Simulation summary

Within r2SCAN ΔSCF on r2SCAN+rVV10 geometries, a Sb atom (in C4H10O2Sb; bonded to 2 O, and to O of the surface) of the adsorbed product of the step O-H* + Sb(OEt)3 → O-Sb(OEt)2* + EtOH on low-cristobalite SiO2 (101) facet terminated by single silanols at 4.9/nm² (0.61 nm⁻² coverage) (remark: not checked against measurements; the product may have lower forms) is found to have an initial-state part of the Sb 3d5/2 shift (relative to Sb bonded to 3 O in gaseous Sb(OEt)3) of 0.78 eV.